{"compound": "Bi2In3Sb2ScTe12", "system": "two-dimensional crystal", "method": "RPBE", "remark": "doubtful", "ionization energy [eV]": 5.08}
{"compound": "SnGeSe2", "system": "sheet", "method": "rev-vdW-DF2", "remark": "doubtful: the k-points may have missed a band edge, or a crossing of bands", "ionization energy [eV]": 4.96}
{"compound": "GeRhSnTe6V", "system": "two-dimensional crystal, +4.8% equibiaxial in-plane strain", "method": "GGA-PBE", "remark": "doubtful", "ionization energy [eV]": 5.05}
{"compound": "MoTe2", "system": "sheet", "method": "HSE06@PBE", "ionization energy [eV]": 4.94}
{"compound": "arsenic triiodide", "system": "two-dimensional crystal", "method": "LAK", "ionization energy [eV]": 6.42}
{"compound": "copper(I) iodide", "system": "two-dimensional crystal", "method": "PBEsol+D3(BJ)", "ionization energy [eV]": 4.64}
{"compound": "tin disulfide", "system": "two-dimensional crystal, εxx = +4%, other strain components zero, x ∥ shortest lattice vector", "method": "PBEsol0", "ionization energy [eV]": 7.84}
{"compound": "tin monoxide", "system": "two-dimensional crystal, +1.5% equibiaxial in-plane strain", "method": "GGA-PBEsol", "ionization energy [eV]": 5.32}
{"compound": "S5Se3Sn4", "system": "two-dimensional crystal", "method": "PW91", "remark": "doubtful", "ionization energy [eV]": 6.19}
{"compound": "TlI", "system": "sheet", "method": "PBE0@PBE", "ionization energy [eV]": 6.04}
{"compound": "BrIn2P", "system": "two-dimensional crystal", "method": "GGA-PBE", "ionization energy [eV]": 5.64}
{"compound": "antimony trisulfide", "system": "two-dimensional crystal, -0.5% equibiaxial in-plane strain", "method": "GGA-PBEsol", "ionization energy [eV]": 5.77}
{"compound": "Bi2GeSeTe3", "system": "two-dimensional crystal", "method": "rSCAN", "remark": "doubtful", "ionization energy [eV]": 5.41}
{"compound": "S3SeW2", "system": "two-dimensional crystal", "method": "DFT-LDA", "remark": "doubtful", "ionization energy [eV]": 5.63}
{"compound": "palladium ditelluride", "system": "two-dimensional crystal", "method": "HSE06@PBE", "ionization energy [eV]": 5.66}
{"compound": "manganese(II) iodide", "system": "two-dimensional crystal", "method": "LDA+U", "ionization energy [eV]": 5.94}
{"compound": "PbS", "system": "sheet", "method": "GGA-PBE", "ionization energy [eV]": 4.49}
{"compound": "molybdenum diselenide", "system": "two-dimensional crystal, +1.5% equibiaxial in-plane strain", "method": "HSE06@PBE", "ionization energy [eV]": 5.49}
{"compound": "GeSnI4", "system": "sheet, +0.75% biaxial strain in its plane", "method": "PBEsol+D3", "ionization energy [eV]": 5.75}
{"compound": "gallium telluride", "system": "two-dimensional crystal, uniaxial strain εyy = +2%, y in-plane and ⊥ shortest lattice vector", "method": "HSE06@PBE", "ionization energy [eV]": 5.37}
{"compound": "NaNbCl6", "system": "sheet", "method": "HSE06@PBE", "ionization energy [eV]": 8.64}
{"compound": "InSSbTe2", "system": "two-dimensional crystal, constrained to the BiSbSTe2 lattice", "method": "GGA-PBEsol", "remark": "doubtful", "ionization energy [eV]": 4.77}
{"compound": "P2S6Sn", "system": "two-dimensional crystal, +4% equibiaxial in-plane strain", "method": "PBE+D3", "ionization energy [eV]": 6.51}
{"compound": "MoS7TeW3", "system": "two-dimensional crystal", "method": "GGA-PBE", "remark": "doubtful", "ionization energy [eV]": 5.26}